A surface Zr atom (bonded to 6 O, and to N of the adsorbate; 1.5 Å below the adsorbate-free surface's top heavy atom; one of 2 alike) beside intact adsorbed HfCp(NMe2)3 on hydroxylated m-ZrO2(-111) at a bridging OH coverage of 4.5 nm⁻² (surface coverage 0.75 nm⁻²) was studied in r2SCAN on r2SCAN+rVV10 geometries (remark: partly dissociated, with a bond stretched by over 18%; at best metastable, as a reacted form is lower; a bond of the surface opens; less sure, as electrons probably drifted into a level that the hole pulls down), where its net Bader charge of the core-ionized zirconium atom, core-hole charge included equals 2.66 e.